Calculated properties

| Compound | Space group | System | Method | Remark | Result |
|---|---|---|---|---|---|
| monoclinic HfO₂ | P2₁/c | S_O–Nb_Hf complex, charge -1, spin 1, on the O site with 3 Hf at a mean 2.08 Å, about C1 symmetry, nucleus: O with 2 Hf at 2.02 to 2.05 Å and 1 Nb at 2.16 Å, 2.16 Å from the atom with the most spin | r2SCAN on HSE06 geometries | - | local spin population from Voronoi analysis 0.058 electrons |
| HfZrO4 | Pc | Y on Hf's site, polar orthorhombic phase, Hf and Zr in alternate (001) planes, charge +1, spin 1, about C1 symmetry, nucleus: Hf with 7 O at 2.01 to 2.20 Å, 2.2 Å from the atom with the most spin | HSE06 | a lower, rearranged state exists; the defect's images may have set the spin's place | local spin population from Voronoi analysis -0.024 electrons; s-orbital spin population in the atom's PAW sphere -0.001 electrons; site-projected net spin of p character (PAW sphere) -0.001 electrons; d-projected spin magnetization within the atom's PAW sphere -0.023 electrons |
| zinc-blende GaP | - | Te_P–Si_Ga complex, charge +1, spin 1/2, about C3v symmetry, nucleus: Te with 3 Ga at 2.64 Å and 1 Si at 2.87 Å, part of the defect, 2.87 Å from the atom with the most spin | HSE06 | this charge is never the stable one | local spin population from Voronoi analysis 0.037 electrons; s-orbital spin population in the atom's PAW sphere 0.016 electrons; site-projected net spin of p character (PAW sphere) 0.016 electrons; d-projected spin magnetization within the atom's PAW sphere 0.002 electrons |
| c-Si | - | Hᵢ–Se_Si complex, charge 0, spin 1/2, about C3v symmetry, nucleus: Si with 4 Si at 2.35 to 2.36 Å, 3.76 Å from the atom with the most spin, mean of 6 alike | r2SCAN on HSE06 geometries | the cell is far too small for this state | local spin population from Voronoi analysis 0.014 electrons |
| 4H-SiC | - | F_C–As_Si complex, 4H polytype, charge +1, spin 1/2, on the hexagonal site of Si and the quasi-cubic site of C, about C1 symmetry, nucleus: Si with 3 C at 1.86 to 1.88 Å, with the most spin | HSE06 | - | local spin population from Voronoi analysis 0.437 electrons; s-orbital spin population in the atom's PAW sphere 0.047 electrons; site-projected net spin of p character (PAW sphere) 0.183 electrons |